DFT results

compound, space group, theory, result
Mg5Ga6O14, #2, r2SCAN meta-GGA, ρ_calc 5.10 g/cm3; decomposition energy (negative if stable) 38 meV per atom; cohesion energy 5.06 eV atom⁻¹
LiGaMo4O8, #216, r2SCAN meta-GGA, ρ_calc 6.42 g/cm3; cohesion energy 5.45 eV atom⁻¹